DFT results

non-crystalline SiO<sub>2</sub> with 4.1 surface OH groups per square nanometer, reaction O-H* + AlMe2(OiPr) → O-AlMe2* + iPrOH (AlMe2(OiPr) = isopropoxodimethylaluminium) at a full inhibitor layer of (dimethylamino)trimethylsilane (bound by SiMe3(NMe2) + H* → SiC3H9* + C2H7N; 2.8 per nm²), less one molecule per cell,, 1.45 nm² slab cell, gas phase at 10 Pa
functional: transition-state theory on r2SCAN+rVV10
remark: not checked against measurements; from a constrained structure, not a true saddle; one patch of a glass that a learned potential made; the slab has a lower form; the true top may be higher; with estimated vibrations
common logarithm of the net per-site reaction rate in s⁻¹ at 150 °C, competition from other reactions ignored: 4.4
common logarithm of the net per-site reaction rate in s⁻¹ at 250 °C, competition from other reactions ignored: 4.0
common logarithm of the net per-site reaction rate in s⁻¹ at 350 °C, competition from other reactions ignored: 3.2

clean Ru(0001) surface, reaction CoCp(CO)2 → C7H4CoO2* + H* (by C-H scission; CoCp(CO)2 = dicarbonyl(cyclopentadienyl)cobalt), 1.01 nm² slab cell, gas phase at 10 Pa
functional: transition-state theory on r2SCAN+rVV10
remark: this method missed its lab check on sticking probabilities; a lower path may exist; assumes that the H is carried off; with estimated vibrations
common logarithm of the net per-site reaction rate in s⁻¹ at 150 °C, competition from other reactions ignored: 4.3
common logarithm of the net per-site reaction rate in s⁻¹ at 250 °C, competition from other reactions ignored: 4.2
common logarithm of the net per-site reaction rate in s⁻¹ at 350 °C, competition from other reactions ignored: 4.2
common logarithm of the net per-site reaction rate in s⁻¹ at 450 °C, competition from other reactions ignored: 4.2

a-Si<sub>3</sub>N<sub>4</sub> with 4.3 NH<sub>2</sub>/nm² and 4.3 NH/nm², reaction [C11H19O2]* + Hf(NMe2)4 → NMe2* + [C11H19O2]Hf(NMe2)3 (Hf(NMe2)4 = tetrakis(dimethylamido)hafnium) at a full inhibitor layer of 2,2,6,6-tetramethyl-3,5-heptanedione (enol) (bound by Hthd + NH2* → C11H19O2* + NH3; 1.7 per nm²), less one molecule per cell,, 1.16 nm² slab cell, gas phase at 10 Pa
functional: transition-state theory on r2SCAN+rVV10
remark: not checked against measurements; from a constrained structure, not a true saddle; its edge-sharing tetrahedra may be unusually reactive; one patch of a glass that a learned potential made; other bonds change too; the final products' energy is unknown; the reference layer relaxed to a lower form; the slab has a lower form; with estimated vibrations
common logarithm of the net per-site reaction rate in s⁻¹ at 150 °C, competition from other reactions ignored: -56.9
common logarithm of the net per-site reaction rate in s⁻¹ at 250 °C, competition from other reactions ignored: -47.5
common logarithm of the net per-site reaction rate in s⁻¹ at 350 °C, competition from other reactions ignored: -41.1

non-crystalline Al<sub>2</sub>O<sub>3</sub> with 7.2 surface OH groups per square nanometer, reaction Mo(CO)6 → Mo(CO)5* + CO at a full inhibitor layer of butyl(dimethylamino)dimethylsilane (bound by SiMe2(nBu)(NMe2) + H* → SiC6H15* + C2H7N; 2.7 per nm²), 1.11 nm² slab cell, gas phase at 10 Pa
functional: transition-state theory on HSE06-D3(BJ)//r2SCAN+rVV10
remark: not checked against measurements; from a constrained structure, not a true saddle; one patch of a glass that a learned potential made; the final products' energy is unknown; the slab has a lower form; with estimated vibrations
common logarithm of the net per-site reaction rate in s⁻¹ at 150 °C, competition from other reactions ignored: -68.4
common logarithm of the net per-site reaction rate in s⁻¹ at 250 °C, competition from other reactions ignored: -55.4
common logarithm of the net per-site reaction rate in s⁻¹ at 350 °C, competition from other reactions ignored: -46.5

clean Mo(110) surface, reaction MoCl5 → MoCl4* + Cl*, 1.12 nm² slab cell, gas phase at 10 Pa
functional: transition-state theory on rev-vdW-DF2//r2SCAN+rVV10
remark: this method missed its lab check on sticking probabilities; a lower, reacted state exists; an upper limit; its electronic state is in doubt; no saddle was found
common logarithm of the net per-site reaction rate in s⁻¹ at 150 °C, competition from other reactions ignored: 4.2
common logarithm of the net per-site reaction rate in s⁻¹ at 250 °C, competition from other reactions ignored: 4.1
common logarithm of the net per-site reaction rate in s⁻¹ at 350 °C, competition from other reactions ignored: 4.1
common logarithm of the net per-site reaction rate in s⁻¹ at 450 °C, competition from other reactions ignored: 4.1

non-crystalline HfO<sub>2</sub> with 6.7 surface OH groups per square nanometer, reaction [C2H2N3]* + Hf(NMe2)4 → NMe2* + [C2H2N3]Hf(NMe2)3* (Hf(NMe2)4 = tetrakis(dimethylamido)hafnium) at a full inhibitor layer of 1,2,4-triazole (bound by triazole + OH* → C2H2N3* + H2O; 4.2 per nm²), less one molecule per cell,, 1.19 nm² slab cell, gas phase at 10 Pa
functional: transition-state theory on HSE06-D3(BJ)//r2SCAN+rVV10
remark: not checked against measurements; from a constrained structure, not a true saddle; one patch of a glass that a learned potential made; the product can fall back, so it assumes a further step that takes 1 s; with estimated vibrations
common logarithm of the net per-site reaction rate in s⁻¹ at 150 °C, competition from other reactions ignored: -10.6
common logarithm of the net per-site reaction rate in s⁻¹ at 250 °C, competition from other reactions ignored: -12.5
common logarithm of the net per-site reaction rate in s⁻¹ at 350 °C, competition from other reactions ignored: -13.8

clean W(110) surface, reaction Hf(NMe2)4 → C8H23HfN4* + H* (by C-H scission; Hf(NMe2)4 = tetrakis(dimethylamido)hafnium) at a full inhibitor layer of ethanol (bound by EtOH → C2H5O* + ½ H2; 6.7 per nm²), 1.48 nm² slab cell, gas phase at 10 Pa
functional: transition-state theory on rev-vdW-DF2//r2SCAN+rVV10
remark: not checked against measurements; a product has no bond to the surface, and might desorb; an unconfirmed saddle; assumes that the H is carried off; its electronic state is in doubt; the inhibitors move aside, over an unknown barrier; with estimated vibrations
common logarithm of the net per-site reaction rate in s⁻¹ at 150 °C, competition from other reactions ignored: -26.3
common logarithm of the net per-site reaction rate in s⁻¹ at 250 °C, competition from other reactions ignored: -22.6
common logarithm of the net per-site reaction rate in s⁻¹ at 350 °C, competition from other reactions ignored: -20.0

clean Cu(111) surface, reaction [C8H17S]* + HfCl4 → Cl* + [C8H17S]HfCl3 at a full inhibitor layer of 1-octanethiol (bound by OctSH → C8H17S* + ½ H2; 6.1 per nm²), less one molecule per cell,, 1.48 nm² slab cell, gas phase at 10 Pa
functional: transition-state theory on rev-vdW-DF2//r2SCAN+rVV10
remark: not checked against measurements; from a constrained structure, not a true saddle; the products lie above the transition state; the separated products may be too high; the top may be a constrained point on the way into the layer; with estimated vibrations
common logarithm of the net per-site reaction rate in s⁻¹ at 150 °C, competition from other reactions ignored: -14.7
common logarithm of the net per-site reaction rate in s⁻¹ at 250 °C, competition from other reactions ignored: -12.0
common logarithm of the net per-site reaction rate in s⁻¹ at 350 °C, competition from other reactions ignored: -10.2